Simulation summary

| formula | case | theory | remark | net Cu growth per cycle (200 °C) [atoms/nm²] |
|---|---|---|---|---|
| thermal ALD of Cu on Cu(111) from [Cu(Me-amd)]2, then N2O | doses: 10 Pa for 2 s then 100 Pa for 10 s, with 5 s purges, Me-amd: N,N'-dimethylacetamidinate | a mean-field microkinetic model on rev-vdW-DF2 (worse than guessing on published processes) | this model missed its lab check; the precursor already loosens a ligand as it lands; the model has no sink for the precursor's carbon, so any that stays limits growth; saturation is unsure, as dense layers rebuild the surface; unlimited, CVD-like growth from an endless supply of gas; not yet steady | 150 |